Calculated properties

PBEsol gives Si: silicon with 2 Si and 1 Sn added, structure 649fc3 an energy from the start of -0.76 eV.
PBEsol predicts that HfO2: polar orthorhombic HfO2 with 1 C and 1 La added, and 1 Hf and 2 O removed, in charge state +1, structure 42f0fd has an energy from the start of 0.23 eV.